Calculated properties

## In3SbS2 in Pmn2_1
HSE06 results
computed bandgap: 0.00 eV

## Ti2TaGe2C2 in P-3m1
r2SCAN results
net magnetic moment μ: 0.00 μB/atom

## Sc2CO in R-3m
r2SCAN results
heat of formation: -2.13 eV atom⁻¹

## Li2MgNb4O8 in P2/m
HSE06 results
computed direct band gap: 2.30 eV
computed E_g (with SOC): 2.26 eV

## CsGe4Nb16Te16 in P4/m
PBEsol results
volumetric mass density: 6.27 g/cm^3
decomposition energy ΔE_d (compound minus competing phases): -22 meV atom⁻¹
electronic DOS g(E_F): 0.12 per eV per atom

## K5AgPb3I12 in Pm
HSEsol results
volumetric mass density: 4.15 g/cm^3

## ordered Rb0.75Na0.125Li0.125Si in P2_13, no spin
r²SCAN+rVV10 results
volumetric mass density: 2.45 g/cm^3
energy of cohesion: 3.03 eV atom⁻¹

## NdNiGa in P4/nmm
r2SCAN results
remark: 4f moments left out
net magnetic moment μ: 0.00 μB/atom

## CaPb2Y7Bi6Te24 in R3m
r²SCAN+rVV10 results
volume: 34.7 Å³/atom

## MgSe in P63/mmc
HSE06+D3 results
net magnetic moment μ: 0.00 μB/atom

## La2Pd3Ge5 in Ibam
r2SCAN results
rigidity modulus: 48 GPa
modulus of elasticity in tension: 125 GPa

## MnGeSb2 in I-42d, (110) surface plane
r²SCAN+rVV10 results
surface energy γ: 0.72 J m⁻²

## A15 V3Pt
r2SCAN results
heat of formation: -0.49 eV atom⁻¹

## HgS in I4_132
r²SCAN+rVV10 results
heat of formation: -0.09 eV atom⁻¹
expt.: HgS (cinnabar, P3121): formation enthalpy -13.9 kcal/mol (red form)

## ordered CaTe0.2Se0.8 in R-3m
r²SCAN+rVV10 results
volumetric mass density: 3.97 g/cm^3
decomposition energy ΔE_d (compound minus competing phases): 13 meV atom⁻¹
energy of cohesion: 4.68 eV atom⁻¹

## beta-YF3-type SmF3
r2SCAN results
remark: 4f moments left out
net magnetic moment μ: 0.00 μB/atom